compound	system	functional	remark	result
bare InAs(110)	etch step *InF + F2(g) → *InF-F + F (on 1 As), where F is shared with In (F2 splitting its F-F bond; once the site has reacted with 1 F2), 1.57 nm² cell	r2SCAN+rVV10	not checked against measurements; a barrierless path may exist; a higher saddle may lie on the way; a lower path may exist; the saddle covers only a later part of the step	energy barrier from the start of the reaction path 0.21 eV; transition-state energy relative to the separated reactants -5.53 eV
hydroxylated bixbyite In2O3(111), with 3.4 bridging OH per nm²	reaction OH* + tBuOH → OtBu* + H2O (surface group's replacement), 1.78 nm² cell	RPBE//r2SCAN+rVV10	not checked against measurements; the barrier may be largely the molecule's release from another site; the product isn't quite the equation's	activation barrier from the adsorbed state 0.40 eV; transition-state energy relative to the separated reactants 0.22 eV; E_a,rev (from adsorbed products) 0.00 eV; overall kinetic barrier for reaction and desorption (largest cumulative climb between any state and a later one) 0.47 eV
Ge(100)-(2×1) with one SH and one H on each dimer, all SH on the same side of the dimer row	etch step (*Ge)2(*GeH)Ge(SH) + H2O(g) + H2O(g) → (*Ge)2(*GeH)Ge(OH) + H2O(g) + H2S(g) (H2O replacing SH, with a second H2O as the proton's relay), Ge site with initial Ge–S 2.26 Å and Ge–Ge 2.45/2.46/2.50 Å, 1.28 nm² cell	ωB97M-V//r2SCAN+rVV10 with a CCSD(T) cluster correction	r2SCAN+rVV10 missed its lab check on barriers	intrinsic activation energy (relative to the adsorbed reactant) 1.63 eV; transition-state energy relative to the separated reactants 0.65 eV; reverse activation barrier relative to the adsorbed products 0.30 eV; overall barrier height with desorption, max(E_j − E_i) for state j after state i 1.63 eV
amorphous Si3N4 with 4.3 NH2 and 4.3 NH per nm²	etch step (*N)2(*NH)Si(NH2) + HCl(g) → (*N)2(*NH)SiCl + NH3(g) (HCl replacing NH2), at the Si that starts bonded to N at 1.71, N at 1.71, N at 1.81 and N at 1.85 Å, whose 1.71 Å bond breaks, 1.16 nm² cell	r2SCAN+rVV10	this method missed its lab check on barriers; a higher saddle may lie on the way; a proton is already shared or passed in the adsorbed state; its edge-sharing tetrahedra may be unusually reactive; one patch of a glass that a learned potential made; one site of one small amorphous model; the saddle covers only a later part of the step; the surface is metastable, as it has a lower form	energy barrier from the adsorbed reactants to the transition state 1.62 eV
InSb(110) clean surface	reaction Zn(C2H5)2(g) → ZnC2H5* + C2H5* (dissociative adsorption; ZnC2H5 goes to the Sb atom and C2H5 to the In atom) at two bonded surface atoms (bare In and bare Sb), 1.80 nm² surface cell	rev-vdW-DF2//r2SCAN+rVV10	r2SCAN+rVV10 missed its lab check on barriers	activation barrier from the adsorbed state 0.53 eV; transition-state energy relative to the separated reactants -0.15 eV; activation energy for the back reaction 0.67 eV; overall activation energy, largest rise from any state to a later one 0.53 eV
hydroxylated α-Al2O3(0001), with 15.3 bridging OH per nm²	reaction O-H* + MnCp2 → O-Mn(C5H5)* + CpH (first ligand exchange), 1.37 nm² cell	rev-vdW-DF2//r2SCAN+rVV10	r2SCAN+rVV10 missed its lab check on barriers; a higher saddle may lie on the way; a spin crossing wasn't calculated; the saddle covers only a later part of the step	activation barrier from the adsorbed state 1.75 eV; transition-state energy relative to the separated reactants -0.07 eV
α-cristobalite SiO2(101) with a single-silanol density of 4.9 nm⁻²	reaction O-Ti(C5H5)(NMe2)2* + H2O → O-Ti(C5H5)(NMe2)(OH)* + HNMe2 (co-reactant's ligand exchange; following O-H* + TiCp(NMe2)3 → O-Ti(C5H5)(NMe2)2* + HNMe2; the grafted Ti is bonded to one O of the surface), 1.63 nm² supercell	HSE06-D3(BJ)//r2SCAN+rVV10 with a ωB97M-V cluster correction	r2SCAN+rVV10 missed its lab check on barriers; a higher saddle may lie on the way; a lower path may exist	E_a (from the adsorbed state) 1.02 eV; transition-state energy relative to the separated reactants 0.26 eV; activation barrier for the reverse reaction, starting from the adsorbed products 0.71 eV
otherwise bare GaAs(110)	reaction CH3* + H* → CH4(g) (recombinative desorption) at two bonded surface atoms (In-CH3 and As-H), 1.35 nm² surface cell	HSE06-D3(BJ)//r2SCAN+rVV10	r2SCAN+rVV10 missed its lab check on barriers; a higher saddle may lie on the way	activation energy 1.65 eV; E_a,rev (from adsorbed products) 2.23 eV
Si(111):F	reaction H(g) + F* → HF(g) (abstraction by a radical) at a surface Si atom, 1.15 nm² surface cell	RPBE//r2SCAN+rVV10	r2SCAN+rVV10 missed its lab check on barriers	activation barrier from the adsorbed state 0.72 eV; transition-state energy relative to the separated reactants 0.78 eV; E_a,rev (from adsorbed products) 1.29 eV; overall kinetic barrier for reaction and desorption (largest cumulative climb between any state and a later one) 0.78 eV
dimerized Si0.5Ge0.5(100)-(2×1) with all dimer atoms singly capped by chlorine	etch step (*Si)GeCl3 → *SiCl + GeCl2(g) (GeCl2 leaving; once the site has reacted with 2 HCl), Ge site with initial bond lengths Ge–Cl 2.15, 2.15, 2.15 Å and Ge–Si 2.43 Å, 2.15 and 2.43 Å bonds cleaved, 1.22 nm² cell	r2SCAN+rVV10	this method missed its lab check on barriers; includes the strain of a crowded layer; one random arrangement of the alloy	activation energy 0.87 eV
hydroxylated monoclinic HfO2(-111), with 2.3 terminal OH, 2.3 bridging OH and 2.3 H2O per nm²	reaction O-H* + SiH3(NiPr2) → O-SiH3* + HNiPr2 (first ligand exchange), 1.31 nm² cell	HSE06-D3(BJ)//r2SCAN+rVV10	r2SCAN+rVV10 missed its lab check on barriers; a higher saddle may lie on the way	activation barrier from the adsorbed state 0.18 eV; transition-state energy relative to the separated reactants -0.68 eV
InN(11-20) clean surface	reaction H2O(g) → OH* + H* (dissociative adsorption; OH goes to the In atom and H to the N atom) at two bonded surface atoms (bare In and bare N), 1.40 nm² surface cell	rev-vdW-DF2//r2SCAN+rVV10	r2SCAN+rVV10 missed its lab check on barriers; a higher saddle may lie on the way	activation barrier from the adsorbed state 0.92 eV; transition-state energy relative to the separated reactants -0.35 eV; activation energy for the back reaction 1.07 eV
hydroxylated β-Ga2O3(010), with 5.8 terminal OH and 5.8 bridging OH per nm²	reaction O-H* + Sn(OMe)4 → O-Sn(OMe)3* + MeOH (first ligand exchange), 1.37 nm² cell	ωB97M-V//r2SCAN+rVV10	r2SCAN+rVV10 missed its lab check on barriers; a higher saddle may lie on the way; other bonds change too	activation barrier from the adsorbed state 1.64 eV
zb-ZnS(110), bare	etch step CH2F2(g) → CH2F (on 1 S) + F (on 1 Zn) (CH2F2 breaking its C-F bond), 1.22 nm² surface cell	rev-vdW-DF2//r2SCAN+rVV10	not checked against measurements	intrinsic activation energy (relative to the adsorbed reactant) 1.24 eV; transition-state energy relative to the separated reactants 0.94 eV; energy barrier for the back reaction 0.86 eV; overall energy barrier (largest energy rise from any state to any later state) 1.24 eV
δ-ZnCl2(100)	ligand transfer Cl* + Hacac → acac* + HCl, which hands acac to a top Zn atom (originally bonded to 4 Cl), 1.82 nm² cell	RPBE//r2SCAN+rVV10	r2SCAN+rVV10 missed its lab check on barriers; a lower path may exist	intrinsic activation energy (relative to the adsorbed reactant) 1.78 eV; transition-state energy relative to the separated reactants 2.01 eV; reverse activation barrier relative to the adsorbed products 0.26 eV
bare (111)B face of GaAs reconstructed with 2×2 periodicity	reaction SiH4(g) → SiH3* + H* (dissociative adsorption) at two atoms of one trimer (bare As and bare As), 1.66 nm² surface cell	rev-vdW-DF2//r2SCAN+rVV10	r2SCAN+rVV10 missed its lab check on barriers; a lower path may exist	activation barrier from the adsorbed state 1.91 eV; transition-state energy relative to the separated reactants 1.67 eV; overall activation energy, largest rise from any state to a later one 1.91 eV
clean (001)-oriented slab of monoclinic WO3	etch step CH2F2(g) → CH2F (on 1 O) + F (on 1 W) (CH2F2 breaking its C-F bond), 1.08 nm² surface cell	ωB97M-V//r2SCAN+rVV10	not checked against measurements	intrinsic activation energy (relative to the adsorbed reactant) 1.58 eV; transition-state energy relative to the separated reactants 0.97 eV; energy barrier for the back reaction 1.44 eV; overall energy barrier (largest energy rise from any state to any later state) 1.58 eV
hydroxylated wurtzite ZnO(0001) with 5.6×10¹⁴ cm⁻² bridging OH groups	reaction O-H* + Ta(NMe2)5 → O-Ta(NMe2)4* + HNMe2 (first ligand exchange), 1.08 nm² surface cell	rev-vdW-DF2//r2SCAN+rVV10	r2SCAN+rVV10 missed its lab check on barriers; the polar slab has an unscreened field	activation barrier from the adsorbed state 0.18 eV; transition-state energy relative to the separated reactants -0.98 eV; E_a,rev (from adsorbed products) 0.11 eV
adsorbate-free Al(111)	reaction Cl* + H* → HCl (ligand's removal by adsorbed hydrogen; following HCl → Cl* + H*), 1.10 nm² surface cell	RPBE//r2SCAN+rVV10	not checked against measurements	activation energy 1.09 eV; E_a,rev (from adsorbed products) 0.37 eV
a-Si2N2O	reaction Si-O + H2S → Si-SH + H-O of one molecule with one Si-O bond, for the bond with the lowest-energy transition state found	rev-vdW-DF2 on r2SCAN+rVV10 geometries	barely checked against measurements; a learned potential made the glass; probably about 0.2 eV too low, to judge by coupled cluster on molecules; the attacked bond doesn't fully break	E_a (from the molecule's lowest state next to the bond) 0.56 eV
clean Si(001)-2×1 with +1.5% in-plane biaxial strain	reaction P (second layer) + Si (top layer) → P (top layer) + Si (second layer) (direct exchange between the top two layers; the two bonded atoms swap places directly, with no adatom or vacancy to help), 2.44 nm² surface cell	rev-vdW-DF2//r2SCAN+rVV10	not checked against measurements; a bare dimer is flat rather than buckled in some state; a higher saddle may lie on the way; its electronic state is in doubt; on this stretched face a flat dimer may be lower	energy barrier from a local minimum to a saddle point, largest along the path 1.41 eV; ΔE‡_rev, largest rise from a minimum to a saddle 1.97 eV
β-ZrF4(100) with one ZrF4 adunit	ligand transfer F* + SiCl4 → Cl* + SiFCl3, which hands Cl to the added Zr atom (originally bonded to 6 F; already with 2 Cl in place of as many F), 1.54 nm² surface cell	r2SCAN+rVV10	this method missed its lab check on barriers	intrinsic activation energy (relative to the adsorbed reactant) 0.78 eV; transition-state energy relative to the separated reactants 0.18 eV; reverse activation barrier relative to the adsorbed products 0.33 eV
otherwise bare AlN(10-10)	reaction Al(CH3)3(g) + NH2* → NH(Al(CH3)2)* + CH4(g) (exchange with a surface group; the two bonds swap partners) at a surface Al atom, neighbouring N site occupied by H, cell area 1.23 nm²	RPBE//r2SCAN+rVV10	not checked against measurements	activation barrier from the adsorbed state 1.51 eV; transition-state energy relative to the separated reactants 0.36 eV; E_a,rev (from adsorbed products) 1.97 eV
TiN(100) clean surface	reaction AlMe2Cl → AlMeCl* + Me* (dissociative adsorption), 1.16 nm² surface cell	RPBE//r2SCAN+rVV10	r2SCAN+rVV10 missed its lab check on barriers; its electronic state is in doubt	activation barrier from the adsorbed state 1.80 eV; transition-state energy relative to the separated reactants 1.01 eV; activation energy for the back reaction 0.03 eV